Simulation summary

Crystal, Case, Method, Remark, Result
bare W(110), "(cyclopentadienyl)trimethoxohafnium adsorbed on a full inhibitor layer of aniline (bound by aniline → C6H6N* + ½ H2; 2.7 per nm²), 1.48 nm² cell, gas at 10 Pa", transition-state theory on optB88-vdW//r2SCAN+rVV10, not checked against measurements; with estimated vibrations, "log10(θ) at adsorption-desorption equilibrium for the intact molecule, 250 °C, reactions ignored -5.4"
bare copper(111), "HfCl4 adsorbed on a full inhibitor layer of 1-hexene (bound by BuCHCH2 → C6H11* + ½ H2; 2.7 per nm²), less one molecule per cell,, 1.48 nm² cell, gas at 10 Pa", transition-state theory on r2SCAN+rVV10, "not checked against measurements; the inhibitors move aside, over an unknown barrier; with estimated vibrations", "log10(θ) at adsorption-desorption equilibrium for the intact molecule, 250 °C, reactions ignored 0.0"
hydrogen-passivated Si0.5Ge0.5(100)-(2×1) surface with a single H on every dimer atom, "reaction Si-H* + RuCp2 → Si-Ru(C5H5)* + CpH (with further changes of bonds; RuCp2 = bis(cyclopentadienyl)ruthenium), 1.22 nm² cell", HSE06-D3(BJ)//r2SCAN+rVV10, r2SCAN+rVV10 missed its lab check on barriers; one random arrangement of the alloy, activation barrier relative to the adsorbed state 1.79 eV; E_TS − E(separated reactants) 1.09 eV
"bare cubic TaN(100), distorted", "reaction hexyne → C6H9* + H* (by C-H scission, with the H going to the surface's N; hexyne = 3-hexyne), 1.54 nm² cell", r2SCAN+rVV10, this method missed its lab check on barriers; a structure isn't fully relaxed; the ideal slab's distortion is peculiar to this cell, activation barrier relative to the adsorbed state 1.42 eV; E_TS − E(separated reactants) -1.04 eV
bare ruthenium(10-10), "reaction Hf(NMe2)4 → Hf(NMe2)3* + NMe2* (Hf(NMe2)4 = tetrakis(dimethylamido)hafnium), 0.92 nm² cell", optB88-vdW//r2SCAN+rVV10, r2SCAN+rVV10 missed its lab check on barriers; crowded by its periodic images; its electronic state is in doubt; r2SCAN+rVV10's magnetism here may be an artefact, activation barrier relative to the adsorbed state 0.64 eV; E_TS − E(separated reactants) -3.50 eV
bare cobalt(0001), "reaction [C4H9O3P]H* + Hf(NMe2)4 → [C4H9O3P]Hf(NMe2)3* + HNMe2 (Hf(NMe2)4 = tetrakis(dimethylamido)hafnium) at a full inhibitor layer of butylphosphonic acid (bound by BuPO3H2 → PC4H10O3* + ½ H2; 5.4 per nm²), less one molecule per cell,, 1.47 nm² cell", optB88-vdW//r2SCAN+rVV10, not checked against measurements; an unconfirmed saddle, E_TS − E(separated reactants) 0.94 eV; activation barrier relative to the adsorbed state 1.90 eV
bare amorphous Al2O3, "reaction Hf(OtBu)4 → Hf(OtBu)3* + OtBu* (Hf(OtBu)4 = tetrakis(tert-butoxo)hafnium), 1.11 nm² cell, gas at 10 Pa", transition-state theory on HSE06-D3(BJ)//r2SCAN+rVV10, r2SCAN+rVV10 missed its lab check on sticking probabilities; an upper limit; crowded by its periodic images; no saddle was found; one patch of a glass that a learned potential made, "log10 of the net rate per site in s⁻¹ at 150 °C, ignoring competing reactions 4.1; log10 of the net rate per site in s⁻¹ at 250 °C, ignoring competing reactions 4.0; log10 of the net rate per site in s⁻¹ at 350 °C, ignoring competing reactions 4.0; log10 of the net rate per site in s⁻¹ at 450 °C, ignoring competing reactions 4.0"
bare TiN(100), "RuO4 adsorbed on a full inhibitor layer of octylphosphonic acid (bound by OctPO3H2 → PC8H18O3* + ½ H2; 5.0 per nm²), less one molecule per cell,, 1.78 nm² cell", transition-state theory on rev-vdW-DF2//r2SCAN+rVV10, not checked against measurements; its electronic state is in doubt; with estimated vibrations, "activation energy for molecular desorption from the Arrhenius equation at 250 °C 3.99 eV; lg(k_des/s⁻¹), molecular desorption, T = 150 °C -29.7; lg(k_des/s⁻¹), molecular desorption, T = 250 °C -20.6; lg(k_des/s⁻¹), molecular desorption, T = 350 °C -14.5"
bare Mo(110), "reaction Mo(CO)6 → Mo(CO)5* + CO* at a full inhibitor layer of N,N-dimethylaniline (bound by PhNMe2 → C8H10N* + ½ H2; 2.0 per nm²), 1.54 nm² cell, gas at 10 Pa", transition-state theory on optB88-vdW//r2SCAN+rVV10, "not checked against measurements; from a constrained structure, not a true saddle; other bonds change too; with estimated vibrations", "log10 of the net rate per site in s⁻¹ at 150 °C, ignoring competing reactions -2.3; log10 of the net rate per site in s⁻¹ at 250 °C, ignoring competing reactions -2.6; log10 of the net rate per site in s⁻¹ at 350 °C, ignoring competing reactions -2.7"
amorphous HfO2 with 6.7×10¹⁴ OH/cm², "reaction O-H* + Hf(MeCp)2Me(OMe) → O-Hf(MeCp)2Me* + MeOH (Hf(MeCp)2Me(OMe) = methoxo(methyl)bis(methylcyclopentadienyl)hafnium) at a full inhibitor layer of ethanol (bound by EtOH + OH* → C2H5O* + H2O; 5.9 per nm²), less one molecule per cell,, 1.19 nm² cell, gas at 10 Pa", transition-state theory on optB88-vdW//r2SCAN+rVV10, not checked against measurements; a spectator ligand has slipped on or left its metal; one patch of a glass that a learned potential made; with estimated vibrations, "log10 of the net rate per site in s⁻¹ at 150 °C, ignoring competing reactions -24.3; log10 of the net rate per site in s⁻¹ at 250 °C, ignoring competing reactions -20.4; log10 of the net rate per site in s⁻¹ at 350 °C, ignoring competing reactions -17.8"
"Si(100)-(2×1), with one H on each dimer atom, carrying the product of Ru(dmbd)(CO)3 → Ru(dmbd)(CO)2* + CO", "reaction Ru(dmbd)(CO)2* + H2 → Ru(dmbd)(CO)(H2)* + CO, 1.18 nm² cell", r2SCAN+rVV10, not checked against measurements; other bonds change too, "activation barrier relative to the adsorbed state 1.87 eV; E_TS − E(separated reactants) 1.80 eV; energy of the adsorbed products relative to the separated reactants 1.72 eV; ΔE_rxn (separated reactants → separated products) 2.01 eV; byproduct desorption energy, E_des 0.30 eV"
amorphous SiO2 with 4.1×10¹⁴ OH/cm², "reaction O-[C3H9Si]* + Co(iPr-amd)2 → O-Co(iPr-amd)* + [C3H9Si]iPr-amd (Co(iPr-amd)2 = bis(N,N'-diisopropylacetamidinato)cobalt) at a full inhibitor layer of (dimethylamino)trimethylsilane (bound by SiMe3(NMe2) + H* → SiC3H9* + C2H7N; 2.8 per nm²), 1.45 nm² cell", rev-vdW-DF2//r2SCAN+rVV10, not checked against measurements; one patch of a glass that a learned potential made; the slab has a lower form, energy of the adsorbed products relative to the separated reactants 1.94 eV
"OH-terminated wz-CoO(0001), 5.7 bridge-bonded OH per nm², a model for cobalt's native oxide", "reaction O-H* + Mo(PhEt)2 → O-Mo(PhEt)(PhEt·H)* (Mo(PhEt)2 = bis(ethylbenzene)molybdenum), 1.40 nm² cell", rev-vdW-DF2//r2SCAN+rVV10, not checked against measurements; this method nearly closes the oxide's gap, energy of the adsorbed products relative to the separated reactants 0.12 eV
"amorphous Si3N4 film surface with NH2 and NH site densities of 4.3 and 4.3 nm⁻², respectively", "reaction C8H18O3P* + H* → C8H18 + HO3P* at a full inhibitor layer of octylphosphonic acid (bound by OctPO3H2 + NH2* → PC8H18O3* + NH3; 4.3 per nm²), 1.16 nm² cell", transition-state theory on rev-vdW-DF2//r2SCAN+rVV10, r2SCAN+rVV10 missed its lab check on layers' densities and losses; its edge-sharing tetrahedra may be unusually reactive; one patch of a glass that a learned potential made; other bonds change too; the slab has a lower form, "log10 of the net rate per site in s⁻¹ at 150 °C, ignoring competing reactions -17.9; log10 of the net rate per site in s⁻¹ at 250 °C, ignoring competing reactions -11.9; log10 of the net rate per site in s⁻¹ at 350 °C, ignoring competing reactions -7.8; log10 of the net rate per site in s⁻¹ at 450 °C, ignoring competing reactions -4.8"
"amorphous WO3 with an OH density of 4.1 nm⁻², as a model of native W oxide", "reaction Ru(chd)(CO)3 → Ru(chd)(CO)2* + CO (Ru(chd)(CO)3 = tricarbonyl(1,3-cyclohexadiene)ruthenium), 1.46 nm² cell, gas at 10 Pa", transition-state theory on r2SCAN+rVV10, this method missed its lab check on sticking probabilities; a lower path may exist; one patch of a glass that a learned potential made, "E_a(from adsorbed state, 250 °C) in the Arrhenius rate law 1.73 eV; log10 of the attempt frequency for reaction from the adsorbed state in s⁻¹ at 250 °C 14.2; log k (base 10, k in s⁻¹) for the surface reaction from the adsorbed state at 250 °C -2.5; log10 k_r (reverse reaction, k_r in s⁻¹) at 250 °C 7.6; log10 of the reaction probability at 250 °C -13.8"
"amorphous MoO3 with 4.1 OH per nm² (a model of molybdenum's native oxide), carrying the product of O-H* + Ru(acac)3 → O-Ru(acac)2* + Hacac", "H2 adsorbed, 1.46 nm² cell", r2SCAN+rVV10, one patch of a glass that a learned potential made; the precursor's own reaction is doubtful, minimum interatomic distance between H of the adsorbed molecule and Mo of the substrate surface 3.57 Å; net Bader charge on the adsorbed molecule 0.00 e